Within PET-MAD-S 1.6 (machine-learned potential), tetragonal LaYSb₂ (No. 123) is found to have a lowest optical phonon at the zone centre (negative if imaginary) of 51.23 cm⁻¹.
Within vdW-DF-cx, orthorhombic RuIr₂NbO₈ (No. 35) (under uniaxial strain of +1.6% in the [001] direction, other dimensions fixed) is found to have a density of states within about 0.4 eV of the Fermi level of 0.448 states/eV per atom and a largest spin moment on one atom of 0.001 μB.
Within r²SCAN, Cs2K4Mn2O5 (P42/mnm) is found to have a magnetic moment of 0.0 μB/atom.
tetragonal MnFePdNi (No. 99) was studied in GGA-PBEsol, where its density of states within about 0.2 eV of the Fermi level equals 0.729 states/eV per atom, its mean Fermi velocity equals 3.463 10⁵ m/s, its spin polarisation near the Fermi level equals -49.95 % and its largest spin moment on one atom equals 3.452 μB.
Within r2SCAN+D3(BJ), diamond (carbon) (under biaxial strain of -1% in the (111) plane) (remark: without LO-TO splitting) is found to have a highest zone-center phonon of 1366 cm-1. In the lab, unstrained C (diamond, Fd-3m) shows a highest zone-centre phonon of 1332 cm⁻¹ (single crystal, Raman).
CuCo3 (R-3m) was studied in PET-OMat-S (machine-learned potential), where its lowest optical phonon at the zone centre (negative if imaginary) equals 92.14 cm⁻¹.
Within GGA-PBE, 2H-SiC (P63mc) is found to have a computed smallest direct gap of 3.927 eV. Measurements on SiC (cubic, F-43m) find a smallest direct gap of 6.0 eV (300 K).
Pt5TlSi (P4/mmm) (+2.25% biaxial strain in the (001) plane) was studied in GGA-PBEsol, where its lattice constant a equals 4.048 Å, its lattice constant c equals 6.976 Å, its density equals 17.55 g/cm³, its mean distance to the nearest neighbour equals 2.580 Å, its shortest distance from Si to its first shell of neighbours equals 2.467 Å and its longest distance from Si to its first shell of neighbours equals 2.467 Å.